According to HSE06 hybrid DFT, BaRuTe (No. 187) has a calculated band gap of 0.00 eV.